First-principles data

[r2SCAN+rVV10] hydroxylated α-Al2O3(0001), with 15.3 bridging OH per nm², band of the skeletal bend at C bonded to O and Ru (mixed with the skeletal bend at Ru bonded to six C and O; the higher in wavenumber of 2 such; one mode per cell) at the reacting site after the step Ru(chd)(CO)3 → Ru(chd)(CO)2* + CO (chd = 1,3-cyclohexadiene), 1.4 nm² cell (remark: not checked against measurements; the product may have lower forms; less sure, as it couples to atoms that were held): surface-normal component of the infrared intensity per cell = 9.3 km/mol
[DFT (r2SCAN)] Zn3MgSe4 [P-43m], Re incorporated on the Zn sublattice, an ordered alloy: Q_Bader(Re), q = +3 = 1.07 e, Q_Bader(Re), q = +2 = 0.97 e, Q_Bader(Re), q = -1 = 0.56 e
[hybrid DFT (HSE06)] CaF2 [Fm-3m], vacancy on the Ca sublattice, net spin 1 μB at charge +1 and 0 μB at charge 0: ΔQ (+1/0) = 4.64 amu^½ Å, max. atomic displacement, +1/0 = 0.70 angstrom
[LAK on r2SCAN geometries] a-InZnO (In:Zn = 1:3), O atom (bonded to 1 In and 3 Zn; 3.39 Å from the defect) at interstitial H (charge -1; as a hydroxyl; nearest metals Zn at 2.4 Å, Zn at 2.4 Å, Zn at 2.7 Å, Zn at 2.8 Å and Zn at 2.9 Å) (remark: such values missed their lab check; a learned potential made the glass; it may ionize in a larger cell; metals trap two of the electrons, and in HSE06 such forms are almost never as stable as charge +1; includes a lasting rearrangement of the glass): ¹⁷O quadrupolar coupling constant C_Q = -2.05 MHz